monoclinic AlGaO3 in C2/m by LAK (remark: doubtful: it includes the strain energy of another functional's geometry) => E_form -2.76 eV atom⁻¹
Ba3Al2Si2 in Immm by r²SCAN (remark: doubtful: it includes the strain energy of another functional's geometry) => E_form -0.46 eV atom⁻¹
YScIn2N4 (yttrium scandium indium nitride) in Cm by PET-OMAD-S (machine-learned potential) => E_form -0.88 eV atom⁻¹
VCoSi (vanadium cobalt silicide) in Pnma by GGA-PBEsol => E_form -0.65 eV atom⁻¹